Computed values

RhCl3 adsorbed on Al/Rh-terminated RhAl(110) precovered with 4.9 C2H5 per nm², 1.01 nm² cell
functional: r2SCAN+rVV10//rev-vdW-DF2
remark: the same calculation in rev-vdW-DF2 missed its lab check on clean surfaces; an adsorbed state may be short-lived; it may split as it lands
ΔE_ads relative to the clean surface (positive = weaker adsorption): 1.40 eV

Mo₂C (dimolybdenum carbide) [Pbcn], Clᵢ diffusion, at the energy maximum along the 3D migration pathway, 4 Mo and 3 C around Cl, host C pushed off regular sites
functional: r²SCAN
remark: rough, from a coarse k-mesh
defect relaxation volume: 22.1 Å³

monolayer TiOF₂ (NbOI₂ type), lowest form kept from a search in a 1×1 cell, on the polar form's lattice, space group P21/m
functional: r2SCAN+rVV10
remark: not checked against measurements; the polar form is unstable; only roughly relaxed, and may have returned to the polar or another known form
relative energy vs. the polar state: -58.00 meV per 8-atom cell
magnitude of the electrostatic potential step across it: 0.00 V
thickness from atomic positions (z_max − z_min): 2.43 Å

aqueous-phase Ge–O bond cleavage by H2O in the Ge(OH)F₂-OSiH₃ model cluster for the oxide of SiGe, associative mechanism in pure water, 3 extra explicit H2O, alternative to the lowest-energy path found
functional: ωB97M-V/C-PCM//B3LYP-D4
remark: this method missed its lab check; rough, as a constrained structure stands in for a saddle
largest free energy barrier at 25 °C measured from the reactants or any preceding minimum: 24.5 kJ/mol

amorphous phase of In-Ga-Zn-O with 1:2:1 cation stoichiometry, In atom (bonded to 6 O at 2.07 to 2.50 Å), pristine structure from quench run 6
functional: LAK on r2SCAN geometries
remark: such values missed their lab check, which had only other elements; a learned potential made the glass
C_Q(¹¹⁵In): 380 MHz

a single H adatom on Mg(0001)
functional: PBEsol
remark: the same calculation in r2SCAN+rVV10 missed its lab check on barriers
adatom migration barrier for hopping in the most favorable direction: 0.181 eV

hydroxylated monoclinic HfO₂(1̄11) surface (2.3 terminal OH/nm², 2.3 bridging OH/nm²), surface Hf atom (bonded to 6 O; 2.1 Å below the adsorbate-free surface's top heavy atom) beside reacted Ta(NtBu)(NEt2)3 (turned into C16H40N4Ta (with H from the slab, on O)), at a coverage of 0.57/nm²
functional: HSE06 ΔSCF on r2SCAN+rVV10 geometries
remark: its lab check passed, but had no case like this; other products may be lower; less sure, as electrons probably drifted into a level that the hole pulls down; less sure for a transition metal in a compound
Hf 4f7/2 binding energy shift relative to the substrate peak: 0.17 eV

amorphous oxide of In and Zn in the atomic ratio 1:2, Zn atom (bonded to 4 O at 1.91 to 2.10 Å), pristine structure from quench run 4
functional: r2SCAN with semicore states
remark: such values missed their lab check; a learned potential made the glass
⁶⁷Zn quadrupolar coupling constant C_Q: 22.6 MHz

gaseous WF6(thf), name: hexafluoro(tetrahydrofuran)tungsten
functional: ωB97X-D3(BJ)
net Hirshfeld charge on the W atom: 0.93 e
q_Hirshfeld per F atom: -0.20 e
Hirshfeld charge on the THF ligand: 0.26 e

reduction of neutral [WO₂Cl₂(H₂O)₂] to the monoanion [WOCl₂(OH)₂(H₂O)]⁻ in water
functional: r2SCAN-D4/SMD//B3LYP-D4 with 12 explicit outer waters
remark: the method's mean absolute error on like measurements is 0.30 V
E° vs SHE: -0.24 V

hydroxylated monoclinic ZrO2(-111), with 4.5 bridging OH per nm², those unreacted O-H bonds that were held in place (1 per cell) around the step O-H* + HfCl4 → O-HfCl3* + HCl, 1.3 nm² cell
functional: finite-field PBEsol
remark: not checked against measurements; each bond is taken as a local mode
total IR intensity of their stretching modes before the reaction step (electric field normal to the surface): 4 km/mol

the aqueous cleavage of the Hf-N bond of Hf(OH)3-NHHf(OH)3 (a cluster model of the oxidised surface of a nitride of Hf) by H3PO4, 3 further explicit waters, etchant at 1 mol/L, a path on which the metal first binds the new group
functional: r2SCAN-D4/SMD//B3LYP-D4
remark: this method missed its lab check; the change with temperature is unreliable; another path, with a much lower barrier, may be taken instead; rough, as its top isn't a saddle; the metal has fewer neighbors than in many solids, so may react far more easily than its film; the metal may hold too few waters; ωB97M-V's barriers on metals are below measured ones; forms with a further bridge, which can be much lower, were left out
log10 of the Eyring rate constant per bond (s⁻¹) at 80 °C and 1 M etchant: 4.3
log10 of the Eyring rate constant per bond (s⁻¹) at 160 °C and 1 M etchant: 6.2